(001)-oriented CuPd8Si2 surface (Immm, No. 71), 11.4 Å film by PBEsol -> surface energy 1.75 J/m²
(100)-oriented BaIrNiSi2 surface (I-4m2, No. 119), 8.0 Å film by MACE-MPA-0 (machine-learned potential) -> surface energy 0.96 J/m²
CdO (I4/mcm), (100) surface, 7.6 Å film by LDA -> surface energy 0.71 J/m² [measured: CdO (Fm-3m): mean surface energy = 0.5 J/m² (rough surface enthalpy from heat of dissolution of powder, heat of solution calorimetry)]
(10-10)-oriented Al6FeGa2 surface (P-62m, No. 189), 6.1 Å film by PBEsol -> surface energy 1.02 J/m²
(110)-oriented Ag2W5 surface (C2/m, No. 12), 8.7 Å film by PET-OMAD-S (machine-learned potential) -> surface energy 2.83 J/m²
(110)-oriented Mg2ScZn surface (P4mm, No. 99), 17.8 Å film by vdW-DF (remark: doubtful: it includes the strain energy of another functional's geometry) -> surface energy 0.97 J/m²
(101)-oriented Nb2Ni surface (I4/mcm, No. 140), 11.4 Å film by r2SCAN+rVV10 -> surface energy 2.94 J/m²
(010)-oriented CoFe4 surface (Fmmm, No. 69), 4.0 Å film by SevenNet-l3i5 (machine-learned potential) -> surface energy 1.39 J/m²
(100)-oriented GdMn2Si2 surface (I4/mmm, No. 139), 3.9 Å film by r2SCAN -> surface energy 1.72 J/m²
(100)-oriented FeNiPt2 surface (I-4m2, No. 119), 5.6 Å film by HISS (remark: doubtful: it includes the strain energy of another functional's geometry) -> surface energy 1.80 J/m²
(11-20)-oriented AsC2InV4 surface (P-6m2, No. 187), 4.5 Å film by HISS (remark: doubtful: it includes the strain energy of another functional's geometry) -> surface energy 2.18 J/m²
(110)-oriented Co5Fe surface (P4/mmm, No. 123), 3.5 Å film by r2SCAN (remark: doubtful: it includes the strain energy of another functional's geometry) -> surface energy 2.44 J/m²